According to r2SCAN+rVV10, B2 MgSc in Pm-3m (-2% uniaxial strain along [110]) has a mean density of states in a window of roughly ±0.2 eV centred on EF of 1.076 states/eV per atom, a mean Fermi velocity ⟨vF⟩ of 3.473 10⁵ m/s, a strain energy of 2.112 meV per atom and a σ (uniaxial, tension positive) of -1.430 GPa.